Simulation summary

r2SCAN run on rhombohedral CdSn2GeSe4 in R3m finished: calculated min. direct gap = 1.07 eV
PBEsol run on cubic Ti-Tc-Ga compound TiTc2Ga in Fm-3m finished: volume per atom = 14.1 Å³ per atom